At the AM05 level, Nb2V2Pt in Pm (Pm order with 52% unlike pairs) shows a computed band gap of 0.00 eV. At the PBEsol+DMFT level, NbIr₂ in #227 shows a computed band gap of 0.00 eV. At the HSE level, CaLaY₂Te₄ in #65 shows a computed band gap of 0.00 eV. At the HSE12s level, La₂SiBr₂ in #164 shows a computed band gap of 0.48 eV. At the SCAN+rVV10 level, Al₃VO₇ in #160 shows a computed band gap of 3.72 eV. At the mTASK level, ThSF₂ in #59 shows a computed band gap of 3.61 eV. According to HSE, Hf₂ZrScNb₄ in #35 (ordering with Cmm2 symmetry, 67% of pairs unlike) has a computed band gap of 0.00 eV. According to BEEF-vdW, Sc₆ZnAl₅ in #65 has a computed band gap of 0.00 eV.